Calculated properties

| Crystal | Method | Remark | Result |
|---|---|---|---|
| cyclo[CH(SiCl3)CHCHCHCH]* → cyclo[CH(SiCl2)CHCHCHCH]* + Cl* on the Si-terminated (10-12) surface of NbSi2 | harmonic transition-state theory on rev-vdW-DF2 | this method missed its lab check on barriers; the surface itself rearranges | log10 of the rate constant of the forward reaction in s⁻¹ at 200 °C -0.8; log10 of the rate constant of the forward reaction in s⁻¹ at 300 °C 1.7; log10 of the rate constant of the forward reaction in s⁻¹ at 400 °C 3.4; log10 of the reverse rate constant in s⁻¹ at 300 °C, per site at unit coverages -6.3; log10 of the reactive uptake coefficient per gas-surface collision at T = 300 °C -5.8 |
| the reaction cyclo[C(CCH2)CCHCHCH]* → cyclo[CCCHCHCH]* + CH2C* on Si-terminated NiSi2(111) | harmonic transition-state theory on rev-vdW-DF2 | this method missed its lab check on barriers | log10 of the rate constant of the forward reaction in s⁻¹ at 200 °C -3.3; log10 of the rate constant of the forward reaction in s⁻¹ at 300 °C -0.5; log10 of the rate constant of the forward reaction in s⁻¹ at 400 °C 1.5; log10 of the reverse rate constant in s⁻¹ at 300 °C, per site at unit coverages 4.4 |